Simulation summary

With PET-OMAD-S (machine-learned potential), we obtain for ordered AlAs$_{0.5}$P$_{0.5}$ (space group R3m) a softest optical mode frequency at q = 0 (negative if unstable) of 80.83 cm-1.
With PBEsol, we obtain for CaAuBi (space group F-43m) a softest optical mode frequency at q = 0 (negative if unstable) of 92.53 cm-1.
Calculations on cubic perovskite rubidium magnesium trifluoride with r2SCAN+D4 yield a softest optical mode frequency at q = 0 (negative if unstable) of 156.2 cm-1, an average ε$_∞$ of 2.149, a long-wavelength refractive index n$_∞$ averaged over polarisation directions of 1.466 and a birefringence Δn (n$_e$ − n$_o$) of 0.000.
With vdW-DF, we obtain for graphite (carbon) (space group P6$_3$/mmc) ((0001)-plane biaxial strain: +3%) (remark: doubtful) a softest optical mode frequency at q = 0 (negative if unstable) of 25.11 cm-1.
With PBEsol, we obtain for B1 magnesium monoxide ((111)-plane biaxial strain: +3%) a softest optical mode frequency at q = 0 (negative if unstable) of 345.4 cm-1, an average ε$_∞$ of 3.237, a long-wavelength refractive index n$_∞$ averaged over polarisation directions of 1.799 and a birefringence Δn (n$_e$ − n$_o$) of -0.015. When unstrained MgO (NaCl type, Fm-3m) is measured, the electronic permittivity is 2.95 (infrared reflectivity oscillator fit). When unstrained MgO (fcc, Fm-3m) is measured, the refractive index is 1.736 (at 589 nm).
With PET-MAD-S 1.6+D3(BJ) (machine-learned potential), we obtain for Ba2SnPbO6 (space group Fm-3m) (+1% biaxial strain in the (001) plane) a softest optical mode frequency at q = 0 (negative if unstable) of -99.20 cm-1.
With PET-OMAD-S (machine-learned potential), we obtain for ordered Hg$_{0.375}$Zn$_{0.625}$S (space group Pm) a softest optical mode frequency at q = 0 (negative if unstable) of 19.87 cm-1.
Calculations on C15 Al$_2$Sc (space group Fd$\bar{3}$m) with PET-OMat-S (machine-learned potential) yield a softest optical mode frequency at q = 0 (negative if unstable) of 164.3 cm-1.
Calculations on hafnium(IV) oxide (space group P4$_2$/nmc) with PBE (remark: doubtful) yield a softest optical mode frequency at q = 0 (negative if unstable) of 41.60 cm-1.
With PBE+D3(BJ), we obtain for Bi$_2$SnSb$_2$Te$_7$ (space group P$\bar{3}$m1) (at a pressure of 1.5 GPa) a softest optical mode frequency at q = 0 (negative if unstable) of 24.78 cm-1.
Calculations on Pd2Co3 (space group I4/mmm) with EAM (force field) yield a softest optical mode frequency at q = 0 (negative if unstable) of 99.95 cm-1.
With MACE-MPA-0 (machine-learned potential), we obtain for Ba3ZrNbSnO9 (space group Amm2) a softest optical mode frequency at q = 0 (negative if unstable) of 60.74 cm-1.
With PET-OMat-S (machine-learned potential), we obtain for Sn$_2$Ag$_3$Ni$_3$ (space group Pm) a softest optical mode frequency at q = 0 (negative if unstable) of 50.71 cm-1.
Calculations on ordered Sc$_{0.5}$Ga$_{0.5}$N (space group R$\bar{3}$m) (at the lattice parameters of ScAlN$_2$) with LDA yield a softest optical mode frequency at q = 0 (negative if unstable) of 162.4 cm-1.
Calculations on ordered In$_{0.75}$Ga$_{0.25}$N (space group Pm) (strained +2.4% in shear between [010] and [100]) with CHGNet 0.3.0 (machine-learned potential) yield a softest optical mode frequency at q = 0 (negative if unstable) of 68.88 cm-1.
With r2SCAN, we obtain for ordered CdS$_{0.75}$Te$_{0.25}$ (space group P3m1) a softest optical mode frequency at q = 0 (negative if unstable) of 24.66 cm-1.
Calculations on GaI3O9 (space group P63) with PBEsol yield a softest optical mode frequency at q = 0 (negative if unstable) of 66.38 cm-1, an average ε$_∞$ of 4.556, a long-wavelength refractive index n$_∞$ averaged over polarisation directions of 2.135 and a birefringence Δn (n$_e$ − n$_o$) of -0.091.
Calculations on Ni$_2$La (space group P6/mmm) (at the lattice parameters of LaAg$_2$) with PBEsol yield a softest optical mode frequency at q = 0 (negative if unstable) of -53.84 cm-1.
Calculations on NbMo (space group Cmmm) with PET-OMAD-S (machine-learned potential) yield a softest optical mode frequency at q = 0 (negative if unstable) of 175.4 cm-1.
With PET-OMAD-S+D3(BJ) (machine-learned potential), we obtain for rutile TiO2 (space group P42/mnm) (+3.6% shear strain between [110] and [001]) a softest optical mode frequency at q = 0 (negative if unstable) of 40.40 cm-1.
With PET-MAD-S 1.6+D3(BJ) (machine-learned potential), we obtain for a sheet of MoWS4 a softest optical mode frequency at q = 0 (negative if unstable) of 144.1 cm-1.
With MACE-MPA-0+D3(BJ) (machine-learned potential), we obtain for ordered W$_{0.5}$Mo$_{0.5}$Te$_2$ (space group P$\bar{6}$m2) a softest optical mode frequency at q = 0 (negative if unstable) of 19.84 cm-1.
Calculations on ordered Ge$_{0.125}$Si$_{0.875}$ (space group Amm2) with GFN1-xTB (tight binding) yield a softest optical mode frequency at q = 0 (negative if unstable) of 77.61 cm-1.
With PBE, we obtain for Ga3PAs2 (space group Imm2) (on the lattice of Ga3PSb2) a softest optical mode frequency at q = 0 (negative if unstable) of 80.11 cm-1.
With PET-MAD-S 1.6 (machine-learned potential), we obtain for CuPt-ordered Ga2PAs (space group R3m) (+2.25% biaxial strain in the (0001) plane) a softest optical mode frequency at q = 0 (negative if unstable) of 70.76 cm-1.
With MACE-MPA-0 (machine-learned potential), we obtain for ordered Hf$_{0.5}$Zr$_{0.5}$O$_2$ (space group P$\bar{4}$m2) a softest optical mode frequency at q = 0 (negative if unstable) of 38.72 cm-1.
With PBEsol, we obtain for TiSi (space group Cmmm) (-1% uniaxial strain along [010]) a softest optical mode frequency at q = 0 (negative if unstable) of 152.6 cm-1.
With PBEsol, we obtain for PdNi3 (space group Cmmm) a softest optical mode frequency at q = 0 (negative if unstable) of 113.3 cm-1.
With PBE+D3(BJ), we obtain for 1T-titanium(IV) selenide ((0001) plane strained biaxially by -3.6%, remaining dimensions unchanged) a softest optical mode frequency at q = 0 (negative if unstable) of 143.8 cm-1.
With CHGNet 0.3.0+D3(BJ) (machine-learned potential), we obtain for nickelous bromide (space group R$\bar{3}$m) ((0001)-plane biaxial strain: +2.4%) a softest optical mode frequency at q = 0 (negative if unstable) of 50.82 cm-1.
With PET-OMat-S+D3(BJ) (machine-learned potential), we obtain for TaNbV2O10 (space group Pm) a softest optical mode frequency at q = 0 (negative if unstable) of -418.7 cm-1.
With PET-OMat-S (machine-learned potential), we obtain for AgCu$_3$Nb$_2$ (space group R$\bar{3}$m) a softest optical mode frequency at q = 0 (negative if unstable) of 80.24 cm-1.